Computed values

Within PBEsol, Mn$_{3}$Pd$_{12}$Sb (P4/mmm, No. 123) is found to have a length of lattice vector a of 3.904 Å and a length of lattice vector c of 15.43 Å.
Within r2SCAN, TaZn$_{3}$ (P$\bar{6}$m2, No. 187) is found to have a length of lattice vector a of 2.845 Å, a length of lattice vector c of 8.838 Å, a mass density of 10.11 g/cm³, a mean nearest-neighbour distance of 2.711 Å and a mean Ta–neighbor distance (12 nearest neighbors) of 2.843 Å.
Within r2SCAN, SnGe$_{4}$S$_{2}$Te$_{3}$ (R3m, No. 160) is found to have a length of lattice vector a of 4.083 Å, a length of lattice vector c of 54.22 Å, a mass density of 5.448 g/cm³, a mean nearest-neighbour distance of 2.735 Å and a shortest nearest-neighbor distance of 2.596 Å.
GaAl4P4Sb (Cm) was studied in r2SCAN, where its length of lattice vector a equals 6.859 Å, its cell length b equals 3.960 Å and its length of lattice vector c equals 16.41 Å.